GeF₂ [P2₁2₁2₁, #19], (112) facet; r2SCAN+D4; surface formation energy: 0.2 J m-2
AlGaRe₂Si₂ [P4mm, #99], (001) facet; DFT (r2SCAN) (remark: may be polar); surface formation energy: 2.0 J m-2
CsHfO2F [P4/mmm], (001) surface; r2SCAN+rVV10; surface formation energy: 0.7 J m-2
AlCa₂SbO₆ [P2₁/c, #14], (113̄) facet; DFT (r2SCAN); surface formation energy: 1.6 J m-2
InCd₂AsS₂ [Pmn2₁, #31], (130) facet; DFT (r2SCAN); surface formation energy: 0.6 J m-2
Bi7Pt10O24 [P1], (001) surface; DFT (r2SCAN); surface formation energy: 0.6 J m-2
SnPdMg [F4̄3m, #216], (211) facet; DFT (r2SCAN); surface formation energy: 1.1 J m-2
Hg₃Te₂I₂ [Cmm2, #35], (100) facet; r2SCAN+rVV10; surface formation energy: 0.3 J m-2
PtGeTe [P2₁3, #198], (110) facet; r2SCAN+rVV10; surface formation energy: 1.3 J m-2
Ti2VMo2C4 [P-3m1], (10-12) surface; DFT (PBEsol); surface formation energy: 2.4 J m-2
MnLaB₄ [Cmmm, #65], (110) facet; DFT (r2SCAN); surface formation energy: 2.0 J m-2
ZnAl2GeN4 [I-4], (110) surface; DFT (r2SCAN); surface formation energy: 2.7 J m-2
Pb₅In₄Ca [Cmmm, #65], (001) facet; DFT (r2SCAN); surface formation energy: 0.4 J m-2
Pt₂LaCa₇ [C2/m, #12], (001) facet; DFT (r2SCAN); surface formation energy: 0.4 J m-2
Ga₈PdSc₂ [P4/mmm, #123], (112) facet; DFT (r2SCAN); surface formation energy: 0.9 J m-2
Ga₂Zn₉Na [I4₁/amd, #141], (210) facet; DFT (r2SCAN); surface formation energy: 0.7 J m-2